| crystal | space group | system | functional | E_f [eV/atom] |
|---|---|---|---|---|
| Ba1 Bi1 Cd2 Tl1 | Cmcm | non-spin-polarized | r²SCAN | -0.41 |